{"compound": "LaGaOS2", "space_group": "Pbcm", "method": "r²SCAN", "elastic stiffness constant C11 [GPa]": 163, "elastic stiffness constant C12 [GPa]": 52.2, "elastic stiffness constant C13 [GPa]": 56.6, "elastic stiffness constant C22 [GPa]": 133, "elastic stiffness constant C23 [GPa]": 51.9, "elastic stiffness constant C33 [GPa]": 150}